Simulation summary

HSE12s gives SrAgAl₆ (space group #123) a volume of 20.8 Å³/atom. PET-OMat-S (machine-learned potential) predicts that CrPd₄ (space group #87) (remark: not the ground state) has a volume of 15.0 Å³/atom.